First-principles data

[r²SCAN] alpha-Al2O3 in R-3c, C on O's site next to Zn on Al's site, in its lowest form at each charge (remark: the supercell may bias an open shell's anisotropy; not checked against measurements): dE_f/dε_∥ ((001) biaxial strain, tension positive, charge state +2, EF = E_VBM) = -157 meV/%, strain derivative of the defect formation energy for uniaxial stress along [100] (tensile strain positive), charge state +2, EF at the VBM, minimum over defect orientations = -144 meV/%, upper limit over orientations of the formation energy vs. tensile strain slope, uniaxial stress along [100], charge +2, Fermi energy at the valence band edge = 32 meV/%